gas-phase ligand exchange Ni(CH2CHCH2)Cp + AlH3 → NiH(CH2CHCH2) + AlH2Cp | PBE0-D3(BJ)//ωB97X-D3(BJ) (remark: not checked against measurements) | transition-state enthalpy at 298 K (relative to the separated reactants, singlet path, step 1 of 2): -16.7 kJ/mol
the gas-phase ligand exchange TiCl4 + SiH2Cl2 → TiHCl3 + SiHCl3 | r²SCAN-D4//ωB97X-D3(BJ) (remark: not checked against measurements; part of the path wasn't followed, so the barrier may be higher) | transition-state enthalpy at 298 K (relative to the separated reactants, singlet path): 104.1 kJ/mol
gas-phase silylation Rh(C2H4)2(acac) + SiH4 → Rh(C2H4)2(SiH3) + Hacac, Hacac: acetylacetone (enol), acac: acetylacetonate | PBE0-D3(BJ)//ωB97X-D3(BJ) (remark: not checked against measurements) | transition-state enthalpy at 298 K (relative to the separated reactants, singlet path, step 1 of 2): 18.7 kJ/mol
gas-phase ligand exchange Rh(CH2CHCHCH2)Cp + AlCl3 → Rh(CH2CHCHCH2)Cl + AlCpCl2 | ωB97M-V//ωB97X-D3(BJ) (remark: not checked against measurements) | transition-state enthalpy at 298 K (relative to the separated reactants, singlet path, step 1 of 2): -10.4 kJ/mol
gas-phase protolysis Mo(CH2CHCH2)Cp(CO)2 + HI → Mo(CH2CHCH2)I(CO)2 + CpH | ωB97M-V//ωB97X-D3(BJ) (remark: this method missed its lab check on activation energies; DFT didn't confirm the whole path; the saddle lies below the separated products; part of the path wasn't followed, so the barrier may be higher) | transition-state enthalpy at 298 K (relative to the separated reactants, singlet path): 94.6 kJ/mol
vapor-phase conversion of MoOCl4 and Al(CH3)3 into MoO(CH3)Cl3 and Al(CH3)2Cl by exchange of ligands | r²SCAN-D4//ωB97X-D3(BJ) (remark: not checked against measurements) | transition-state enthalpy at 298 K (relative to the separated reactants, singlet path, step 2 of 2): -36.1 kJ/mol
vapor-phase conversion of SiF4 and Al(CH3)2Cl into SiClF3 and Al(CH3)2F by exchange of ligands | CCSD(T)//ωB97X-D3(BJ) (remark: not checked against measurements) | transition-state enthalpy at 298 K (relative to the separated reactants, singlet path, step 2 of 2): 22.3 kJ/mol
vapor-phase conversion of MoF6 and BCl3 into MoClF5 and BCl2F by exchange of ligands | r²SCAN-D4//ωB97X-D3(BJ) (remark: not checked against measurements) | transition-state enthalpy at 298 K (relative to the separated reactants, singlet path, step 1 of 2): 61.6 kJ/mol
gas-phase formation of Ir(SiH3)Cl2 and HCl from IrCl3 and SiH4 by silylation | PBE0-D3(BJ)//ωB97X-D3(BJ) (remark: not checked against measurements; strong spin-orbit coupling is left out) | transition-state enthalpy at 298 K (relative to the separated reactants, triplet path, step 1 of 2): -101.6 kJ/mol
protonolysis reaction Rh(CH2CHCH2)(CO)2(g) + HI(g) → RhI(CO)2(g) + CH3CHCH2(g) | PBE0-D3(BJ)//ωB97X-D3(BJ) (remark: the same calculation in ωB97M-V missed its lab check on activation energies) | transition-state enthalpy at 298 K (relative to the separated reactants, singlet path, step 2 of 2): 15.0 kJ/mol
protonolysis reaction TaCl5(g) + N2H4(g) → Ta(NH2NH)Cl4(g) + HCl(g) | r²SCAN-D4//ωB97X-D3(BJ) (remark: the same calculation in ωB97M-V missed its lab check on activation energies) | transition-state enthalpy at 298 K (relative to the separated reactants, singlet path, step 1 of 2): -15.5 kJ/mol
gas-phase SiH2Cl2 activation by RhCl(PF3) through oxidative addition to yield Rh(SiH2Cl)Cl2(PF3) | PW6B95-D3(BJ)//ωB97X-D3(BJ) (remark: the same calculation in ωB97M-V missed its lab check on activation energies) | transition-state enthalpy at 298 K (relative to the separated reactants, singlet path, step 2 of 2): -90.5 kJ/mol